Simulation summary

BaAgI3 [C2/m], (001) surface, 15.2 Å film
functional: rMS-RPBEl
ionization energy: 5.24 eV

HgZn3S2Se2 [No. 25]
functional: PBEsol
hole effective mass m_h* harmonically averaged over directions: 0.205 m0